First-principles data

Compound; Case; Method; Remark; Closest H···N hydrogen-bonding contact from adsorbate N-H to the acceptor N [Å]; Largest adsorption-induced change in N-H bond length [Å]; Maximum adsorption-induced N–N bond length change [Å]
N2H4 adsorbed on GaN(0001) with NH2 on 3/4 of the top Ga atoms and NH3 on the remaining 1/4; intact molecule, surface coverage 0.95 nm^-2; r2SCAN+rVV10; the slab has an unscreened polarization field; 2.37; 0.006; 0.000